Calculated properties

compound; system; functional; remark; result
β-Si3N4(0001) with 6.0 NH2 and 6.0 NH per nm²; "C atom (in CH3AlCl; bonded to 3 H and Al) of the adsorbed product of the step N-H* + AlMe2Cl → N-AlMeCl* + CH4, coverage 0.67 per nm²"; HSE06 ΔSCF on r2SCAN+rVV10 geometries; "its lab check passed, but had no case like this; the product may have lower forms"; C 1s core-electron binding energy (CEBE) from the adsorbate-free substrate's vacuum level on a scale anchored to one measured line 287.36 eV
Ag_5 on hydroxylated α-Al2O3(0001) (15.3 bridging OH nm⁻²); unreacted adsorbed state; DFT (PBEsol); "the same calculation in r2SCAN+rVV10 missed its lab check; the flat form isn't level"; energy of the heaped or upright form less the flat-lying form -0.31 eV
α-cristobalite SiO2(101) with single silanols (one OH per surface Si) at 4.9 per nm²; "reaction O-Ru(EtCp)* + N2H4 → O-Ru(NHNH2)* + EtCpH (co-reactant's ligand exchange; following O-H* + Ru(EtCp)(dmpd) → O-Ru(EtCp)* + Hdmpd; the grafted Ru is bonded to one O and one OH of the surface; dmpd = 2,4-dimethylpentadienyl), 1.63 nm² surface cell"; transition-state theory on HSE06-D3(BJ)//r2SCAN+rVV10; "r2SCAN+rVV10 missed its lab check on barriers; a spin crossing wasn't calculated; the products lie above the transition state; the reference surface relaxed to a lower form"; "log10 of the rate constant in s⁻¹ from the adsorbed state at 100 °C -12.2; log10 of the rate constant in s⁻¹ from the adsorbed state at 200 °C -7.1; log10 of the rate constant in s⁻¹ from the adsorbed state at 300 °C -3.7; log10 of the rate constant in s⁻¹ from the adsorbed state at 400 °C -1.3"
uncovered (111) face of iridium; "surface Ir atom (bonded to 9 Ir, and to N of the adsorbate; 0.2 Å above the adsorbate-free surface's top heavy atom; one of 2 alike) beside intact adsorbed Ti(NMe2)4, surface concentration Γ = 0.98 nm⁻²"; r2SCAN+rVV10; -; "smallest bond length d(Ir–Ir) 2.69 angstrom; longest Ir–Ir bond length 2.84 angstrom; surface–adsorbate Ir–N bond length 2.15 angstrom"